Ge(111), with one H on each top Ge atom, etch step (*Ge)GeH3 → *GeH + GeH2(g) (GeH2 leaving), 1.25 nm² cell by r2SCAN+rVV10 (remark: its k-points omit Γ, so the gap may be too wide) -> E_HOMO (slab, before reaction, vs. vacuum) -4.68 eV, E_LUMO − E_vac of the slab before reaction -3.19 eV, E_HOMO of the reacted slab (E_vac = 0, any gas product removed) -4.69 eV, bottom of the slab's unoccupied states relative to vacuum at the end of the step, with any evolved gas removed -3.20 eV
amorphous SiO₂ with a surface F coverage of 4.1 nm⁻², etch step (*O)SiF3 + CH3F(g) → *OCH3 + SiF4(g) (CH3F breaking the last Si-O back bond; once the site has reacted with 2 HF), Si site with initial Si-F bond lengths of 1.56, 1.57 and 1.57 Å and Si-O of 1.60 Å, cleavage of the 1.60 Å bond, 1.45 nm² surface cell by r2SCAN+rVV10 (remark: one edge is a state of the slab's back; one patch of a glass that a learned potential made; one site of one small amorphous model; the surface is metastable, as it has a lower form) -> E_HOMO (slab, before reaction, vs. vacuum) -8.70 eV, E_LUMO − E_vac of the slab before reaction -2.14 eV, E_HOMO of the reacted slab (E_vac = 0, any gas product removed) -8.03 eV